When gaseous RhH(CO) (name: carbonylhydridorhodium) is calculated with ωB97X-D3(BJ), the harmonic vibrational frequency of mode 1 of 6 (ascending order) is 350 cm⁻¹, the harmonic vibrational frequency of mode 2 of 6 (ascending order) is 401 cm⁻¹, the harmonic vibrational frequency of mode 3 of 6 (ascending order) is 543 cm⁻¹, the harmonic vibrational frequency of mode 4 of 6 (ascending order) is 805 cm⁻¹, the harmonic vibrational frequency of mode 5 of 6 (ascending order) is 2116 cm⁻¹ and the harmonic vibrational frequency of mode 6 of 6 (ascending order) is 2242 cm⁻¹.
We ran ωB97M-V/SMD//B3LYP-D4 on the second intermediate in the aqueous cleavage of the B-O bond of B(OH)2-OSi(OH)3 (a cluster model of borosilicate glass) by acid hydrolysis with H3O⁺ (1 further explicit water, etchant at 1 mol/L, associative path; at this point: adduct) and found that its Wiberg bond index of the B–O bond to the leaving group is 0.59, its IAO charge on the central B atom is 0.94 e and its IAO charge q(O) of the leaving atom is -0.78 e.
We ran r²SCAN+rVV10 on rescaled rev-vdW-DF2 geometries on Ge in place of one Co atom 0.1 Å below the Co/Si-terminated CoSi(100) surface (remark: the same calculation in rev-vdW-DF2 missed its lab check on pure metals; the slab may have a lower magnetic state; the clean slab may be magnetic) and found that its Ge-on-Co substitutional formation energy E$_{form}$ with chemical potentials from the elemental solids (Co ferromagnetic) is 0.35 eV.
We ran DD-r²SCAN on C in an interstitial position in baddeleyite-type HfO$_2$ (N↑ − N↓ equivalent to 1 μB at q = +3 and 0 μB at q = +2, higher-lying local minimum at q = +3) (remark: one charge is never the lowest (negative U); such values missed their lab check) and found that its reorganization energy in charge state +3, from the optimized geometry of charge state +2 is 1.34 eV, its electron–phonon coupling strength (Huang–Rhys factor) in charge state +3, from the geometry of charge state +2 is 37, its effective vibrational quantum ħΩ at charge +3 along the generalized coordinate Q between charge states +3 and +2 is 32 meV, its reorganization energy in charge state +2, from the optimized geometry of charge state +3 is 1.72 eV, its electron–phonon coupling strength (Huang–Rhys factor) in charge state +2, from the geometry of charge state +3 is 41 and its effective vibrational quantum ħΩ at charge +2 along the generalized coordinate Q between charge states +3 and +2 is 38 meV.